Q: What does scalar-relativistic r²SCAN give for a neutral O atom interacting with a neutral Sn atom in vacuum (lowest-energy state found, ratio of the interatomic potential to the unscreened nuclear repulsion) (remark: not checked against measurements)?
A: The interatomic screening function at 0.2 Å separation is 0.260, the interatomic screening function at 0.25 Å separation is 0.201, the interatomic screening function at 0.3 Å separation is 0.158, the interatomic screening function at 0.35 Å separation is 0.128, the interatomic screening function at 0.4 Å separation is 0.105 and the interatomic screening function at 0.45 Å separation is 0.0867.

Q: What does scalar-relativistic r²SCAN give for a neutral Be atom interacting with a neutral I atom in vacuum (lowest-energy state found, ratio of the interatomic potential to the unscreened nuclear repulsion) (remark: not checked against measurements)?
A: The interatomic screening function at 0.125 Å separation is 0.396, the interatomic screening function at 0.15 Å separation is 0.347, the interatomic screening function at 0.2 Å separation is 0.273, the interatomic screening function at 0.25 Å separation is 0.215, the interatomic screening function at 0.35 Å separation is 0.138 and the interatomic screening function at 0.4 Å separation is 0.114.

Task: estimate the scalar-relativistic r²SCAN result for a neutral Al atom interacting with a neutral Zr atom in vacuum (lowest-energy state found, ratio of the interatomic potential to the unscreened nuclear repulsion) (remark: not checked against measurements; r2SCAN's free Zr atom has a configuration that isn't the lowest in CCSD(T)).
Answer: interatomic screening function at 0.9 Å separation 0.0187, interatomic screening function at 1 Å separation 0.0142, interatomic screening function at 1.1 Å separation 0.0104, interatomic screening function at 1.2 Å separation 0.00749, interatomic screening function at 1.3 Å separation 0.00532 and interatomic screening function at 1.4 Å separation 0.00377

Task: estimate the scalar-relativistic r²SCAN result for a neutral H atom interacting with a neutral Nb atom in vacuum (lowest-energy state found, ratio of the interatomic potential to the unscreened nuclear repulsion) (remark: not checked against measurements).
Answer: interatomic screening function at 1.2 Å separation 0.00233, interatomic screening function at 1.3 Å separation -0.00105 and interatomic screening function at 1.4 Å separation -0.00361

Q: What does scalar-relativistic r²SCAN give for an isolated pair of neutral Cu and As atoms (lowest electronic state found, the interaction energy over the bare nuclei's repulsion) (remark: not checked against measurements)?
A: The interatomic screening function at 1.2 Å separation is 0.00311, the interatomic screening function at 1.3 Å separation is 0.00201, the interatomic screening function at 1.4 Å separation is 0.00125, the interatomic screening function at 1.5 Å separation is 0.000717, the interatomic screening function at 1.6 Å separation is 0.000339 and the interatomic screening function at 1.8 Å separation is -0.000109.

Task: estimate the scalar-relativistic r²SCAN result for an isolated pair of neutral Be and Se atoms (lowest electronic state found, the interaction energy over the bare nuclei's repulsion) (remark: not checked against measurements).
Answer: interatomic screening function at 1.4 Å separation 0.00116, interatomic screening function at 1.5 Å separation -0.000524 and interatomic screening function at 1.6 Å separation -0.00169

Q: What does scalar-relativistic r²SCAN give for a neutral Be atom interacting with a neutral Pt atom in vacuum (lowest-energy state found, ratio of the interatomic potential to the unscreened nuclear repulsion) (remark: not checked against measurements)?
A: The interatomic screening function at 0.45 Å separation is 0.0684, the interatomic screening function at 0.5 Å separation is 0.0555 and the interatomic screening function at 0.6 Å separation is 0.0375.

Task: estimate the scalar-relativistic r²SCAN result for an isolated pair of neutral Na and Mn atoms (lowest electronic state found, the interaction energy over the bare nuclei's repulsion) (remark: not checked against measurements).
Answer: interatomic screening function at 0.15 Å separation 0.361, interatomic screening function at 0.2 Å separation 0.274, interatomic screening function at 0.25 Å separation 0.215, interatomic screening function at 0.3 Å separation 0.175, interatomic screening function at 0.35 Å separation 0.141 and interatomic screening function at 0.4 Å separation 0.111

Q: What does scalar-relativistic r²SCAN give for a neutral Se atom interacting with a neutral Br atom in vacuum (lowest-energy state found, ratio of the interatomic potential to the unscreened nuclear repulsion) (remark: not checked against measurements)?
A: The interatomic screening function at 0.7 Å separation is 0.0244, the interatomic screening function at 0.8 Å separation is 0.0165, the interatomic screening function at 0.9 Å separation is 0.0116, the interatomic screening function at 1 Å separation is 0.00839, the interatomic screening function at 1.1 Å separation is 0.00608 and the interatomic screening function at 1.2 Å separation is 0.00435.

Task: estimate the scalar-relativistic r²SCAN result for a neutral B atom interacting with a neutral Zr atom in vacuum (lowest-energy state found, ratio of the interatomic potential to the unscreened nuclear repulsion) (remark: not checked against measurements; r2SCAN's free Zr atom has a configuration that isn't the lowest in CCSD(T)).
Answer: interatomic screening function at 1.3 Å separation 0.00285, interatomic screening function at 1.4 Å separation 0.00134, interatomic screening function at 1.5 Å separation 0.000250, interatomic screening function at 1.6 Å separation -0.000517 and interatomic screening function at 1.8 Å separation -0.00141

Task: estimate the scalar-relativistic r²SCAN result for a neutral P atom interacting with a neutral Pt atom in vacuum (lowest-energy state found, ratio of the interatomic potential to the unscreened nuclear repulsion) (remark: not checked against measurements; lacks spin-orbit coupling, which matters here).
Answer: interatomic screening function at 1 Å separation 0.00732, interatomic screening function at 1.1 Å separation 0.00490, interatomic screening function at 1.2 Å separation 0.00321, interatomic screening function at 1.3 Å separation 0.00201, interatomic screening function at 1.4 Å separation 0.00116 and interatomic screening function at 1.5 Å separation 0.000556

Task: estimate the scalar-relativistic r²SCAN result for a neutral Kr atom interacting with a neutral Cs atom in vacuum (lowest-energy state found, ratio of the interatomic potential to the unscreened nuclear repulsion) (remark: not checked against measurements).
Answer: interatomic screening function at 3.5 Å separation 1.08e-05 and interatomic screening function at 3.75 Å separation 5.36e-06

Task: estimate the scalar-relativistic r²SCAN result for a neutral Sr atom interacting with a neutral Sb atom in vacuum (lowest-energy state found, ratio of the interatomic potential to the unscreened nuclear repulsion) (remark: not checked against measurements).
Answer: interatomic screening function at 0.3 Å separation 0.122, interatomic screening function at 0.35 Å separation 0.0975, interatomic screening function at 0.4 Å separation 0.0771, interatomic screening function at 0.45 Å separation 0.0616, interatomic screening function at 0.5 Å separation 0.0503 and interatomic screening function at 0.6 Å separation 0.0350

Task: estimate the scalar-relativistic r²SCAN result for a neutral O atom interacting with a neutral Pd atom in vacuum (lowest-energy state found, ratio of the interatomic potential to the unscreened nuclear repulsion) (remark: not checked against measurements).
Answer: interatomic screening function at 0.2 Å separation 0.264, interatomic screening function at 0.25 Å separation 0.205, interatomic screening function at 0.3 Å separation 0.160, interatomic screening function at 0.35 Å separation 0.128, interatomic screening function at 0.4 Å separation 0.104 and interatomic screening function at 0.45 Å separation 0.0853

Task: estimate the scalar-relativistic r²SCAN result for a neutral Ti atom interacting with a neutral Cr atom in vacuum (lowest-energy state found, ratio of the interatomic potential to the unscreened nuclear repulsion) (remark: not checked against measurements; r2SCAN's free Ti atom has a configuration that isn't the lowest in CCSD(T)).
Answer: interatomic screening function at 0.8 Å separation 0.0165, interatomic screening function at 0.9 Å separation 0.0107, interatomic screening function at 1 Å separation 0.00692, interatomic screening function at 1.1 Å separation 0.00435, interatomic screening function at 1.2 Å separation 0.00258 and interatomic screening function at 1.3 Å separation 0.00139

Task: estimate the scalar-relativistic r²SCAN result for a neutral Ba atom interacting with a neutral La atom in vacuum (lowest-energy state found, ratio of the interatomic potential to the unscreened nuclear repulsion) (remark: not checked against measurements; r2SCAN's free La atom has a configuration that isn't the lowest in CCSD(T)).
Answer: interatomic screening function at 1.2 Å separation 0.00433, interatomic screening function at 1.3 Å separation 0.00336, interatomic screening function at 1.4 Å separation 0.00259, interatomic screening function at 1.5 Å separation 0.00196, interatomic screening function at 1.6 Å separation 0.00146 and interatomic screening function at 1.8 Å separation 0.000772